At the r2SCAN meta-GGA level, Cd₂SrO₃ in P3̄m1, trigonal shows a shear modulus of 47 GPa and an E-modulus of 126 GPa. At the r2SCAN meta-GGA level, Au₂FeZr₅ in P4mm, tetragonal (remark: the magnetic order is undecided) shows a highest magnetic moment on any atom of 1.85 Bohr magnetons, a saturation magnetisation μ_0M_s of 0.05 T, an abs(P(E_F)) of 11 % and an energetic preference for ferromagnetism over the lowest-lying alternative ordering of 1 meV per magnetic atom. At the LAK level, zinc-blende aluminum monophosphide in F4̄3m, cubic shows a shear modulus of 57 GPa and an E-modulus of 140 GPa. According to optB86b-vdW, CuTe2F in P21/c has a ΔE_f of -0.57 eV atom⁻¹. According to r²SCAN+rVV10, ZnB₄Sb₃ in P2, monoclinic has a computed band-gap energy of 0.00 eV. At the r2SCAN meta-GGA level, Al₈Fe₄La in P1, triclinic shows a highest magnetic moment on any atom of 2.80 Bohr magnetons and an energetic preference for ferromagnetism over the lowest-lying alternative ordering of -12 meV per magnetic atom. According to HSE06 hybrid DFT, V₂Mg₄CuO₁₀ in C2, monoclinic has a computed band-gap energy of 2.34 eV. At the HSE06 hybrid DFT level, spinel manganese thiochromite shows a computed band-gap energy of 2.20 eV. At the r²SCAN+rVV10 level, AlMn₃MoAs₄ in Cm, monoclinic (remark: the magnetic order is undecided) shows a net magnetization of 1.12 μ_B/atom. According to r²SCAN+rVV10, PdAs₂S₄ in C2/c, monoclinic has an average volume per atom of 23.4 Å³ per atom. At the r2SCAN meta-GGA level, AlGaCo in Cmmm, orthorhombic shows a theoretical density of 6.09 g/cm3, an E_compound − E_competing phases of 70 meV/atom, an E_coh of 4.01 eV atom⁻¹ and a DOS(E_F) of 0.33 per eV per atom. According to r²SCAN+rVV10, MgGeBi₂ in P3m1, trigonal has a theoretical density of 7.41 g/cm3, an E_compound − E_competing phases of 46 meV/atom, an E_coh of 2.83 eV atom⁻¹ and a DOS(E_F) of 0.09 per eV per atom. At the r2SCAN meta-GGA level, MoNb₅Sb₂ in P4̄m2, tetragonal shows an incompressibility of 190 GPa. At the r2SCAN meta-GGA level, a (101̄1)-oriented ordered ZrSb₀.₅P₀.₅ surface in P6₃/mmc, hexagonal shows a surface energy of 1.45 J/m². According to r2SCAN meta-GGA, Au₂CoFe in P4/mmm, tetragonal has a ΔE_f of 0.15 eV atom⁻¹. At the r²SCAN+rVV10 level, ZrV2S5 in P21/m (remark: the magnetic order is undecided) shows a highest magnetic moment on any atom of 1.94 Bohr magnetons, a saturation magnetisation μ_0M_s of 0.30 T, an abs(P(E_F)) of 100 % and an energetic preference for ferromagnetism over the lowest-lying alternative ordering of 0.0 meV per magnetic atom. According to r²SCAN+U, Mo₉O₂₆ in P2/c, monoclinic has an E(trial's own order) − E(lowest order found, collinear or not) of 0.0 meV per magnetic atom, a non-collinear energy gain ΔE at fixed cell and atomic positions of 0.0 meV per magnetic atom, an E(lowest collinear) − E(noncollinear) of 0.0 meV per magnetic atom, a noncoplanar energy gain ΔE vs. the lowest collinear or coplanar spin arrangement of 0.0 meV per magnetic atom, a stabilisation of the most favourable collinear or non-collinear magnetic structure with respect to FM of 0.0 meV per magnetic atom and a magnetisation μ₀M with spins free to rotate of 0.00 T. According to r²SCAN+rVV10, VNaSe₂ in R3̄m, rhombohedral (remark: the magnetic order is undecided) has a net magnetization of 0.50 μ_B/atom. At the r2SCAN meta-GGA level, Sc2VFe3 in P63/mmc shows a ΔE_f of -0.12 eV atom⁻¹. According to r2SCAN meta-GGA, GaZnMn₆Nb₂Zr₂ in P3̄m1, trigonal has a theoretical density of 7.29 g/cm3, an E_compound − E_competing phases of 31 meV/atom, an E_coh of 4.17 eV atom⁻¹ and a DOS(E_F) of 0.70 per eV per atom. At the r2SCAN meta-GGA level, MnNdGe in P4/nmm, tetragonal shows a ΔE_f of -0.69 eV atom⁻¹. At the r²SCAN+rVV10 level, the (100) surface of Cs3BiTe3 in P213 shows a surface energy of 0.21 J/m². According to r2SCAN meta-GGA, BiGdO₃ in R3̄, rhombohedral has a ΔE_f of -2.45 eV atom⁻¹. At the r²SCAN+U level, RuTi₂O₆ in P2₁/c, monoclinic shows a net magnetization of 0.00 μ_B/atom.